DFT results

YInO3 (yttrium indium oxide) [P63cm], neutral O vacancy defect by DFT (r2SCAN) -> change in net magnetic moment per vacancy 0.00 μB
stannite copper cadmium germanium selenide, neutral Ge vacancy defect by r2SCAN+rVV10 -> change in net magnetic moment per vacancy 0.00 μB
Ni13FeO14 [C2/m], neutral Ni vacancy defect by r2SCAN+U -> change in net magnetic moment per vacancy 2 μB
Mo7Al6B28 [P6/m], neutral Al vacancy by DFT (r2SCAN) -> change in net magnetic moment per vacancy 0.00 μB